Compound, Symmetry, System, Method, Theoretical band gap [eV]
Ga2AlNP2, "I-4m2, no. 119", uniaxial strain ∥ [001]: -1.5%, DFT-HSE06, 1.65